First-principles data

HNMe2 adsorbed on fluorinated wurtzite ZnO(10-10), with 11.9 F per nm², coverage 0.75 per nm², intact by r²SCAN+rVV10 (remark: the surface is metastable, as it has a lower form; a bond of the surface opens) => shortest N(adsorbate)-Zn(surface) bond length 2.01 angstrom, shortest donor-H-to-acceptor distance in N-H···F hydrogen bonds from the adsorbate 1.99 angstrom, maximum change in C–N bond length upon adsorption 0.027 angstrom, maximum change in N–H bond length upon adsorption 0.012 angstrom, maximum change in C–H bond length upon adsorption -0.010 angstrom